crystal; symmetry; system; theory; result
GeBi2S2Te2; R3m; at 1.5 GPa; rVV10; "lattice parameter a 4.163 angstrom; c-axis lattice parameter 39.12 angstrom; crystal density 6.871 g cm⁻³; average nearest-neighbor distance 2.877 angstrom"
Ga2Al2GeO8; C2/m; +0.5% uniaxial strain along [010]; r2SCAN+rVV10; reciprocal of the direction-averaged inverse hole effective mass 2.908 mₑ